Computed values

## BiSbSTe2, sheet, two layers, turned 180°, Te over Te
HSE06 results
remark: doubtful
theoretical Eg^dir: 0.949 eV

## GaSe, two-dimensional structure, two monolayers stacked with a 180° twist, selenium over hollow sites
HSE06 results
theoretical Eg^dir: 2.351 eV

## PtO2, sheet, two layers, parallel, O over O
vdW-DF-C09 results
theoretical Eg^dir: 1.941 eV

## MoS2, sheet, two layers, turned 180°, S over S
HSE06 results
theoretical Eg^dir: 2.412 eV